First-principles data

Compound; System; Theory; Remark; Surface segregation energy from an interstitial site in bulk Mo, solute at its most stable site on either fracture surface (negative if bound) [eV]
N at the Σ17 (530)[001] symmetric tilt grain boundary in bcc Mo; one solute atom per 0.87 nm²; DFT (r2SCAN); not checked against measurements; -2.77